{"formula": "Zr2CoNi", "sg": "P21/m", "case": "+1% biaxial strain in (001), no Poisson relaxation", "xc": "SCAN+rVV10", "N(E) within ~0.2 eV of EF [states/eV per atom]": 0.827}